{"formula": "Th₅Be₃Si₃", "sg": "Amm2", "xc": "the learned potential PET-MAD, at its own relaxed structure and not DFT's", "volume V after geometry optimisation with a machine-learned force field [Å³ per atom]": 21.33, "formation energy from a machine learning potential at its own optimized geometries [eV/atom]": -0.515, "energy relative to competing phases from a machine-learning potential at its own optimized geometries [meV per atom]": 22}
{"formula": "BaIn₂Te₄", "sg": "Cccm", "xc": "r2SCANh", "theoretical lowest direct bandgap [eV]": 1.97, "theoretical fundamental gap including spin–orbit effects [eV]": 1.62, "density [g/cm3]": 5.36, "decomposition energy (negative if stable) [meV per atom]": -58}
{"formula": "Mn₅N", "sg": "P6̄m2", "xc": "DFT-PBEsol", "volume [Å³ per atom]": 9.4}
{"formula": "AuRhGe₂S₆", "sg": "C2/c", "xc": "r2SCAN+rVV10", "ΔE_f [eV/atom]": -0.37}